scalar-relativistic r2SCAN run on isolated system of one neutral palladium atom and one neutral lead atom, lowest state found, referenced to the free atoms (remark: not checked against measurements; lacks spin-orbit coupling, which matters here) finished: E_int at R = 1.2 Å = 133.7 eV, E_int at R = 1.3 Å = 86.68 eV, E_int at R = 1.4 Å = 55.75 eV, E_int at R = 1.5 Å = 35.18 eV, E_int at R = 1.6 Å = 21.65 eV, E_int at R = 1.8 Å = 6.613 eV
scalar-relativistic MP2 run on isolated system of one neutral sodium atom and one neutral platinum atom, lowest state found, referenced to the free atoms (remark: not checked against measurements; lacks spin-orbit coupling, which matters here) finished: E_int at R = 1.5 Å = 9.271 eV, E_int at R = 1.6 Å = 5.475 eV, E_int at R = 1.8 Å = 1.414 eV, E_int at R = 2 Å = -0.712 eV, E_int at R = 2.2 Å = -1.880 eV
scalar-relativistic Hartree-Fock run on isolated system of one neutral manganese atom and one neutral iron atom, lowest state found, referenced to the free atoms (remark: not checked against measurements) finished: E_int at R = 1.1 Å = 44.01 eV, E_int at R = 1.2 Å = 31.15 eV, E_int at R = 1.3 Å = 23.42 eV, E_int at R = 1.4 Å = 17.61 eV, E_int at R = 1.5 Å = 13.18 eV, E_int at R = 1.6 Å = 10.09 eV
scalar-relativistic r2SCAN run on an isolated pair of neutral C and Ne atoms, lowest electronic state found, relative to the separate atoms (remark: not checked against measurements) finished: E_int at R = 1.3 Å = 3.260 eV, E_int at R = 1.4 Å = 2.236 eV, E_int at R = 1.5 Å = 1.529 eV, E_int at R = 1.6 Å = 1.034 eV, E_int at R = 1.8 Å = 0.445 eV, E_int at R = 2 Å = 0.169 eV
scalar-relativistic Hartree-Fock run on isolated system of one neutral beryllium atom and one neutral phosphorus atom, lowest state found, referenced to the free atoms (remark: not checked against measurements) finished: E_int at R = 0.07 Å = 7860.8 eV, E_int at R = 0.1 Å = 4685.7 eV, E_int at R = 0.125 Å = 3297.9 eV, E_int at R = 0.15 Å = 2439.7 eV, E_int at R = 0.2 Å = 1489.5 eV, E_int at R = 0.25 Å = 1002.5 eV
scalar-relativistic MP2 run on isolated system of one neutral krypton atom and one neutral indium atom, lowest state found, referenced to the free atoms (remark: not checked against measurements) finished: E_int at R = 0.9 Å = 335.4 eV, E_int at R = 1 Å = 211.6 eV, E_int at R = 1.1 Å = 138.1 eV, E_int at R = 1.2 Å = 92.73 eV, E_int at R = 1.3 Å = 63.54 eV, E_int at R = 1.4 Å = 44.08 eV
scalar-relativistic ωB97M-V run on isolated system of one neutral hydrogen atom and one neutral rhenium atom, lowest state found, referenced to the free atoms (remark: not checked against measurements; lacks spin-orbit coupling, which matters here) finished: E_int at R = 0.45 Å = 178.6 eV, E_int at R = 0.5 Å = 131.3 eV, E_int at R = 0.6 Å = 73.27 eV, E_int at R = 0.7 Å = 42.18 eV, E_int at R = 0.8 Å = 24.54 eV, E_int at R = 0.9 Å = 14.02 eV
scalar-relativistic r2SCAN run on an isolated pair of neutral He and Cs atoms, lowest electronic state found, relative to the separate atoms (remark: not checked against measurements) finished: E_int at R = 0.35 Å = 667.7 eV, E_int at R = 0.4 Å = 485.9 eV, E_int at R = 0.45 Å = 365.8 eV, E_int at R = 0.5 Å = 281.8 eV, E_int at R = 0.6 Å = 173.1 eV, E_int at R = 0.7 Å = 109.2 eV
scalar-relativistic LDA run on isolated system of one neutral chlorine atom and one neutral selenium atom, lowest state found, referenced to the free atoms (remark: not checked against measurements) finished: E_int at R = 1.8 Å = -2.368 eV, E_int at R = 2 Å = -3.719 eV
scalar-relativistic CCSD(T) run on isolated system of one neutral scandium atom and one neutral cesium atom, lowest state found, referenced to the free atoms (remark: not checked against measurements) finished: E_int at R = 0.9 Å = 282.1 eV, E_int at R = 1 Å = 193.9 eV, E_int at R = 1.1 Å = 131.9 eV, E_int at R = 1.2 Å = 90.99 eV, E_int at R = 1.3 Å = 64.82 eV, E_int at R = 1.4 Å = 46.45 eV
scalar-relativistic MP2 run on an isolated pair of neutral Pd and Ba atoms, lowest electronic state found, relative to the separate atoms (remark: not checked against measurements; less sure, as one determinant describes the pair poorly) finished: E_int at R = 0.8 Å = 700.7 eV
scalar-relativistic LDA run on isolated system of one neutral carbon atom and one neutral yttrium atom, lowest state found, referenced to the free atoms (remark: not checked against measurements) finished: E_int at R = 0.9 Å = 62.10 eV, E_int at R = 1 Å = 35.43 eV, E_int at R = 1.1 Å = 19.38 eV, E_int at R = 1.2 Å = 9.690 eV, E_int at R = 1.3 Å = 3.824 eV, E_int at R = 1.4 Å = 0.200 eV